Simulation summary

| Crystal | Functional | Orientationally averaged effective hole mass (harmonic average) [m_e] |
|---|---|---|
| chalcopyrite magnesium silicon arsenide | hybrid DFT (HSE06) | 0.260 |